Calculated properties

PBEsol gives Sn2Si2CGe3 (space group Amm2) a volume per atom of 21.3 Å^3/atom.
PET-OMat-S (machine-learned potential) gives Rb3VSe4 (space group I-43m) a volume per atom of 36.7 Å^3/atom.
r2SCAN gives SrB2ZrS3O3 (space group P1) a total (electronic + ionic) dielectric constant of 12.1.
LDA gives anti-CdI2-type Ti2O (space group P-3m1) (+2% uniaxial strain along [1-100]) a lowest optical-branch frequency at the BZ center (negative for an imaginary mode) of 153.8 cm^-1.